Computed values

YAc2MoO6 [P21/c] / r2SCAN+U / absolute local spin moment on Mo including SOC: 1.75 Bohr magnetons
Zr2PtAuAl2 [P-6m2] / r2SCAN / absolute local spin moment on Zr including SOC: 0.32 Bohr magnetons / total spin magnetization with SOC: 1.18 μB per formula unit
Cs3Hg2PdF9 [P-3m1] / r2SCAN / absolute local spin moment on Pd including SOC: 1.34 Bohr magnetons
Eu3Cu8Sn4 [P63mc, No. 186] / r2SCAN / absolute local spin moment on Eu including SOC: 6.76 Bohr magnetons
CsCrSn2Br8 [P-1, No. 2] / r2SCAN+U+rVV10 / absolute local spin moment on Cr including SOC: 2.90 Bohr magnetons
PuZrF6 [R-3m, No. 166] / r2SCAN+U / absolute local spin moment on Pu including SOC: 4.94 Bohr magnetons / total spin magnetization with SOC: 5.86 μB per formula unit
K3ScU2S6 [C2/m, No. 12] / r2SCAN+rVV10 / absolute local spin moment on Sc including SOC: 0.16 Bohr magnetons / absolute local spin moment on U including SOC: 2.35 Bohr magnetons / total spin magnetization with SOC: 5.77 μB per formula unit
CsInNpBr6 [P312, No. 149] / r2SCAN+U / absolute local spin moment on Np including SOC: 2.86 Bohr magnetons / total spin magnetization with SOC: 2.88 μB per formula unit
FrCrF5 [Pnma, No. 62] / r2SCAN+U / absolute local spin moment on Cr including SOC: 1.61 Bohr magnetons
Sr2CaSbO6 [P21/c, No. 14] / r2SCAN / absolute local spin moment on O including SOC: 0.16 Bohr magnetons / total spin magnetization with SOC: 1.00 μB per formula unit
GdReH9 [P63/mmc, No. 194] / r2SCAN / absolute local spin moment on Gd including SOC: 6.86 Bohr magnetons
AcPtPuO6 [P-31c, No. 163] / r2SCAN / absolute local spin moment on Pu including SOC: 2.69 Bohr magnetons / total spin magnetization with SOC: 2.87 μB per formula unit
Pu2TcN3 [Immm, No. 71] / r2SCAN / absolute local spin moment on Pu including SOC: 3.63 Bohr magnetons
LiTlNbCl6 [P-31c] / r2SCAN+rVV10 / absolute local spin moment on Nb including SOC: 0.64 Bohr magnetons / total spin magnetization with SOC: 1.00 μB per formula unit
AmAgZnP2 [P3m1, No. 156] / r2SCAN / absolute local spin moment on Am including SOC: 5.83 Bohr magnetons / absolute local spin moment on P including SOC: 0.11 Bohr magnetons / total spin magnetization with SOC: 5.89 μB per formula unit
PdPtBr6 [P-31m, No. 162] / r2SCAN+rVV10 / absolute local spin moment on Pd including SOC: 1.05 Bohr magnetons